DFT results

DFT-r2SCAN run on Al4Ge3Mn4Si (space group I4mm) (remark: doubtful: it includes the strain energy of another functional's geometry) finished: MnAlGe–MnAlSi mixing energy (P4/nmm endmembers as reference) = 9.812 meV atom⁻¹
r²SCAN+D3(BJ)-ATM run on GeS2 (space group I-42d), Ir substituting for Ge, 10% Ir finished: total spin magnetic moment of the cell = 1 Bohr magnetons, maximum spin magnetic moment on a single atom = 0.405 Bohr magnetons
vdW-DF3-opt2 run on HfSe8TaZr2 (space group P2/m), S incorporated on the Se sublattice (site 3 of 4), 1 of 16 replaced finished: electronic DOS in a window of about ±0.4 eV centered on the Fermi energy = 0.314 states/eV per atom
DFT-HSE06 run on Sc3Si5 (space group P-62m) finished: calculated electronic band gap = 0.00 eV
DFT-r2SCAN run on BN2Zr4 (space group Cmcm), C incorporated on the N sublattice, 1 of 12 replaced finished: electronic DOS in a window of about ±0.4 eV centered on the Fermi energy = 0.412 states/eV per atom
PET-MAD-S 1.6 (machine-learned potential) run on Mg5STeSe3 (space group Cm) finished: shear modulus (VRH average) = 17.31 GPa, Young's modulus (Voigt–Reuss–Hill average) = 46.18 GPa, max. Γ phonon freq. (computed cell) = 348.4 1/cm, Mg5SSe4–Mg5STe4 mixing energy (Imm2 endmembers as reference) = 7.365 meV atom⁻¹, ν_H = 0.334, polycrystalline longitudinal sound velocity = 4.660 km/s
DFT-PBEsol run on Ag2Cu3F8 (space group C2/m), (110)-oriented surface, 15.3 Å thick film finished: surface energy per unit area = 0.20 J/m^2
PET-OMat-S (machine-learned potential) run on GeHf4Ni (space group I422) finished: bulk modulus K = 118 GPa
DFT-r2SCAN run on CoCu2Pt (space group I-4m2), (100)-oriented surface, 5.5 Å thick film finished: electronic DOS in a window of about ±0.2 eV centered on the Fermi energy = 0.470 states/eV per atom, spin polarization ratio near the Fermi energy = -36.72 %, maximum spin magnetic moment on a single atom = 2.136 Bohr magnetons
DFT-PBEsol run on AsIn3Sb2 (space group C2/m), (010)-oriented surface, 8.9 Å thick film finished: surface energy per unit area = 0.43 J/m^2
DFT (LDA) run on Pb7S2Se2Te3 (space group C2/m), neutral Te-on-Se antisite, 42-atom cell, from the pure elements (remark: doubtful: it includes the strain energy of another functional's geometry) finished: formation energy = 0.26 eV
DFT-PBEsol run on CrF6Sr (space group R-3m), (11-20)-oriented surface, 3.6 Å thick film finished: surface energy per unit area = 0.21 J/m^2
DFT-PBEsol run on Ba2Cl2NiO10Te4 (space group P-1), neutral vacancy on the Te sublattice (3-fold site), 38-site supercell finished: total spin magnetic moment of the cell = 2 Bohr magnetons, maximum spin magnetic moment on a single atom = 0.682 Bohr magnetons
TM run on AuPd6Pt (space group P4/mmm), Ir incorporated on the Pt sublattice, 1 of 4 replaced finished: electronic DOS in a window of about ±0.4 eV centered on the Fermi energy = 1.518 states/eV per atom
MACE-MPA-0 (machine-learned potential) run on K2NiF4-type O4RuSr2, Cl incorporated on the O sublattice (next to 1 Ru), 1 of 20 replaced finished: ΔE_sub = 1.50 eV
DFT-HSE06 run on Hg3Zn2Te5 (space group C2) finished: calculated max. energy gap near E_F = 0.731 eV, calculated ε(lowest unoccupied) − ε(highest occupied) = 0.731 eV
HSE12s run on TiNi4 (space group I4/m), (110) surface, 11.9 Å film finished: electronic DOS in a window of about ±0.2 eV centered on the Fermi energy = 0.630 states/eV per atom
DFT-PBEsol run on AuIr3Si4Y2 (space group C222), Ge incorporated on the Si sublattice (site 2 of 3), 1 of 12 replaced finished: ΔE_sub = 0.71 eV
HISS run on CrTa7 (space group R-3m) finished: electronic DOS in a window of about ±0.4 eV centered on the Fermi energy = 0.960 states/eV per atom
MS1 run on As5HfLa4 (space group I4) (remark: doubtful: it includes the strain energy of another functional's geometry) finished: formation energy per atom = -1.46 eV/atom
HISS run on AlAs7Ga2In4 (space group R3m), neutral Al on the Ga site (site 1 of 2), 56-site supercell finished: calculated max. energy gap near E_F = 0.880 eV, calculated ε(lowest unoccupied) − ε(highest occupied) = 0.880 eV
DFT-r2SCAN run on AsFSrZn, (100)-cut slab, about 8 Å thick, with bismuth in place of the outermost arsenic finished: calculated electronic band gap = 0.33 eV
DFT-r2SCAN run on As6Sc5Ti (space group C2/m) finished: shortest interatomic distance = 2.645 Å
r²SCAN-L run on RuPtNi2Al4 (space group P4/mmm) finished: electronic DOS in a window of about ±0.4 eV centered on the Fermi energy = 0.388 states/eV per atom
r²SCAN+D3(BJ)-ATM run on C4Hf2SiZr (space group P3m1), B incorporated on the Si sublattice, 1 of 4 replaced finished: total spin magnetic moment of the cell = 1 Bohr magnetons, maximum spin magnetic moment on a single atom = 0.350 Bohr magnetons
DFT-HSE06 run on B2 RhAl (space group Pm-3m), Li substituting for Rh, 1 in 32 finished: electronic DOS in a window of about ±0.4 eV centered on the Fermi energy = 0.177 states/eV per atom
DFT (LDA) run on YAsTe (space group P4/nmm) finished: electronic DOS in a window of about ±0.4 eV centered on the Fermi energy = 0.335 states/eV per atom
DFT-r2SCAN run on Al3AsSb2 (space group P63mc), (10-10)-oriented surface, 7.3 Å thick film finished: calculated minimum direct band gap = 1.246 eV
HSEsol run on Cu2Ti (space group Cmcm), (010)-oriented surface, 9.0 Å thick film finished: electronic DOS in a window of about ±0.4 eV centered on the Fermi energy = 0.432 states/eV per atom
DFT-PBEsol run on Ca4Mg5Sc (space group P4/mmm), (110)-oriented surface, 10.7 Å thick film finished: WF = 3.21 eV
DFT-r2SCAN run on Ir2AgZn9 (space group P4/mmm), Cd substituting for Zn (site 1 of 4), 1 in 36 finished: lattice constant a = 3.841 Å, unit-cell parameter c = 11.49 Å, doped-site bond distance d_avg, averaged over the 12 nearest neighbours = 2.825 Å, lattice volume change on a per-atom basis = 1.041 %
DFT-r2SCAN run on CuRb2S4Ta (space group Fddd), (100)-oriented surface, 6.9 Å thick film finished: WF = 3.76 eV